formula, symmetry, theory, calculated minimum direct band gap [eV]
Be6Si4CO12, #217, hybrid DFT (HSE06), 7.54
Tl2V3O7, #12, r2SCAN+U, 2.02
CaRh2O4, #62, hybrid DFT (HSE06), 2.77
Ca3PdO4, #64, r2SCAN+rVV10, 1.77